{"compound": "(0 0 1) Ni2SeTe2 surface", "space_group": "P-1, No. 2", "system": "5.0 Å film", "method": "hybrid DFT (HSE06)", "calculated band gap Eg [eV]": 0.00}
{"compound": "CuMnBr6", "space_group": "C2/m, No. 12", "system": "point defect Br_i[0], 24-atom cell", "method": "r²SCAN+rVV10", "average DOS within approximately ±0.4 eV of the Fermi level [states/eV per atom]": 0.517, "spin polarization ratio near the Fermi energy [%]": 9.52, "total spin moment per cell [μB]": 11.75, "maximum local spin moment [μB]": 3.437}